Simulation summary

Q: What does r2SCAN on PBEsol geometries give for atomic site-swapping disorder in WSi2 (space group I4/mmm) (chemical long-range order 0.90 on a scale from 0 for random to 1 for ordered)?
A: The rough share of the projected density of states at the Fermi level (on W) is 76 % and the rough share of the projected density of states at the Fermi level (on Si) is 24 %.

Task: estimate the r2SCAN on PBEsol geometries result for randomly placed Ta vacancies in Ta2N (space group P-3m1) (3.0 per 100 lattice sites, or 5% of the Ta sites).
Answer: rough share of the projected density of states at the Fermi level (on Ta) 94 % and rough share of the projected density of states at the Fermi level (on N) 6 %

Q: What does r2SCAN on PBEsol geometries give for amorphous Al3Lu (a-Al3Lu) (melt-quench model) (remark: a learned potential made the glass)?
A: The rough share of the projected density of states at the Fermi level (on Al) is 32 % and the rough share of the projected density of states at the Fermi level (on Lu) is 68 %.

Q: What does r2SCAN on PBEsol geometries give for randomly placed Si atoms on Ta sites in TaSi2 (space group P6222) (12.2 per 100 lattice sites, or 37% of the Ta sites) (remark: the lattice partly rebuilt itself on relaxing)?
A: The rough share of the projected density of states at the Fermi level (on Ta) is 60 % and the rough share of the projected density of states at the Fermi level (on Si) is 40 %.

Task: estimate the r2SCAN on PBEsol geometries result for carbon atoms randomly occupying nitrogen lattice sites in HfN (space group Fm-3m) (c = 5.8/100 per lattice site, or 12% relative to N sites only).
Answer: rough share of the projected density of states at the Fermi level (on Hf) 83 %, rough share of the projected density of states at the Fermi level (on N) 15 % and rough share of the projected density of states at the Fermi level (on C) 2 %

Task: estimate the r2SCAN on PBEsol geometries result for random vacancies on the Ni sublattice of Al3Ni2 (space group P-3m1) (c = 12.0/100 per lattice site, or 30% relative to Ni sites only).
Answer: rough share of the projected density of states at the Fermi level (on Al) 26 % and rough share of the projected density of states at the Fermi level (on Ni) 74 %

Task: estimate the r2SCAN on PBEsol geometries result for sulfur atoms randomly occupying carbon lattice sites in WC (space group P-6m2) (c = 11.8/100 per lattice site, or 24% relative to C sites only).
Answer: rough share of the projected density of states at the Fermi level (on W) 96 %, rough share of the projected density of states at the Fermi level (on C) 3 % and rough share of the projected density of states at the Fermi level (on S) 1 %